Simulation summary

When an ordered monolayer of the thiol C6HF5S (R-SH → RS* + H*, R = pentafluorophenyl, H* on a surface anion) on bare monoclinic HfO2(001) (1.9 molecules per nm², 1 per cell) is calculated with optB88-vdW on rev-vdW-DF2 geometries (remark: this kind of calculation missed its lab check; such changes were mostly too negative; the surface may rebuild to a lower form; the reference surface relaxed to a lower form), the vacuum level shift ΔE_vac on coating, excluding band bending is 0.44 eV. We ran rev-vdW-DF2 on an ordered monolayer of the alkyne C10H18 (C-H* + R-C≡CH → C-CH=CHR*, R = octyl) on H-covered diamond(111) with one H per top C site (coverage 4.56 molecules nm⁻², 1 per surface cell) (remark: this kind of calculation missed its lab check; such changes were mostly too negative) and found that its vacuum level shift ΔE_vac on coating, excluding band bending is -0.50 eV. We ran r2SCAN+rVV10 on rev-vdW-DF2 geometries on an ordered monolayer of the alkyne C12H5F17 (R-C≡CH → RCC* + ½ H2, R = 1H,1H,2H,2H-perfluorodecyl) on unfunctionalized TiN(100) (coverage 3.2 molecules nm⁻², 2 per surface cell) (remark: this kind of calculation missed its lab check; such changes were mostly too negative) and found that its work function change upon coating is 2.41 eV. When an ordered monolayer of the thiol C11H24OS (R-SH → RS* + ½ H2, R = 11-hydroxyundecyl) on unfunctionalized RuAl(110) (coverage 5.32 molecules nm⁻², 2 per surface cell) is calculated with BEEF-vdW on rev-vdW-DF2 geometries (remark: this kind of calculation missed its lab check; r2SCAN+rVV10's magnetism here may be an artefact; such changes were mostly too negative), the work function change upon coating is -0.02 eV. We ran rev-vdW-DF2 on an ordered monolayer of the phosphonic acid C12H11O3P (R-PO(OH)2 → RPO3H* + ½ H2, R = biphenyl-4-yl) on clean Au(111) (coverage 3.92 molecules nm⁻², 2 per surface cell) (remark: this kind of calculation missed its lab check; such changes were mostly too negative; without the herringbone reconstruction) and found that its work function change upon coating is -0.91 eV. We ran r2SCAN+rVV10 on rev-vdW-DF2 geometries on an ordered monolayer of the carboxylic acid C7H6O2 (R-COOH → RCOO* + H*, R = phenyl, H* on a surface anion) on uncovered (10-10) surface of hexagonal wurtzite-type ZnO (coverage 2.39 molecules nm⁻², 2 per surface cell) (remark: this kind of calculation missed its lab check; such changes were mostly too negative) and found that its vacuum level shift ΔE_vac on coating, excluding band bending is -0.77 eV. When an ordered monolayer of the alkyne C10H18 (R-C≡CH → RCC* + ½ H2, R = octyl) on clean Ir(111) (coverage 3.93 molecules nm⁻², 1 per surface cell) is calculated with rev-vdW-DF2 (remark: this kind of calculation missed its lab check; such changes were mostly too negative), the work function change upon coating is -1.88 eV. When an ordered monolayer of the carboxylic acid C5H10O2 (R-COOH → RCOO* + ½ H2, R = butyl) on clean Cu(110) (coverage 4.46 molecules nm⁻², 2 per surface cell) is calculated with rev-vdW-DF2 (remark: this kind of calculation missed its lab check; such changes were mostly too negative; a thicker slab binds a little more weakly), the work function change upon coating is -0.35 eV. When an ordered monolayer of the phosphonic acid C6H6F9O3P (R-PO(OH)2 → RPO3H* + ½ H2, R = 1H,1H,2H,2H-perfluorohexyl) on clean Co(0001) (coverage 3.81 molecules nm⁻², 2 per surface cell) is calculated with BEEF-vdW on rev-vdW-DF2 geometries (remark: this kind of calculation missed its lab check; such changes were mostly too negative), the work function change upon coating is -0.11 eV. When an ordered monolayer of the carboxylic acid C3H6O2 (R-COOH → RCOO* + ½ H2, R = ethyl) on clean Pt(111) (coverage 3.75 molecules nm⁻², 1 per surface cell) is calculated with BEEF-vdW on rev-vdW-DF2 geometries (remark: this kind of calculation missed its lab check; such changes were mostly too negative), the work function change upon coating is -1.74 eV. We ran optB88-vdW on rev-vdW-DF2 geometries on an ordered monolayer of the carboxylic acid C5H10O2 (R-COOH → RCOO* + ½ H2, R = butyl) on clean Pd(111) (coverage 4.36 molecules nm⁻², 2 per surface cell) (remark: this kind of calculation missed its lab check; r2SCAN+rVV10's magnetism here may be an artefact; such changes were mostly too negative; noisy by about 0.05 eV) and found that its work function change upon coating is -1.19 eV. When an ordered monolayer of the amine C4H11N (R-NH2 → RNH2*, R = butyl) on bare TiC(100) (4.29 molecules per nm², 2 per cell) is calculated with r2SCAN+rVV10 on rev-vdW-DF2 geometries (remark: this kind of calculation missed its lab check; such changes were mostly too negative), the work function change upon coating is -2.27 eV. When an ordered monolayer of the carboxylic acid C7H5F9O2 (R-COOH → RCOO* + ½ H2, R = 1H,1H,2H,2H-perfluorohexyl) on clean Ru(0001) (coverage 2.65 molecules nm⁻², 1 per surface cell) is calculated with BEEF-vdW on rev-vdW-DF2 geometries (remark: this kind of calculation missed its lab check; such changes were mostly too negative), the work function change upon coating is -0.65 eV. We ran r2SCAN+rVV10 on rev-vdW-DF2 geometries on an ordered monolayer of the sulfonic acid C18H38O3S (R-SO3H → RSO3* + ½ H2, R = octadecyl) on clean W(110) (coverage 3.54 molecules nm⁻², 1 per surface cell) (remark: this kind of calculation missed its lab check; such changes were mostly too negative) and found that its work function change upon coating is -3.26 eV. We ran BEEF-vdW on rev-vdW-DF2 geometries on an ordered monolayer of the aminosilane C15H35NOSi (O-H* + R-SiMe2(NMe2) → O-SiMe2R* + HNMe2, R = 11-hydroxyundecyl) on OH-terminated 4H-SiC(0001), one OH per outermost Si atom (coverage 2.44 molecules nm⁻², 1 per surface cell) (remark: this kind of calculation missed its lab check; on the hexagonally stacked one of this polytype's two terraces; such changes were mostly too negative; the uncoated slab has two close forms, which differ in work function) and found that its vacuum level shift ΔE_vac on coating, excluding band bending is 0.62 eV. We ran BEEF-vdW on rev-vdW-DF2 geometries on an ordered monolayer of the amine C6H7N (R-NH2 → RNH2*, R = phenyl) on bare rutile TiO2(110) (5.23 molecules per nm², 2 per cell) (remark: this kind of calculation missed its lab check; sensitive to the slab's thickness; such changes were mostly too negative; not every molecule is bonded to the surface) and found that its vacuum level shift ΔE_vac on coating, excluding band bending is -0.61 eV.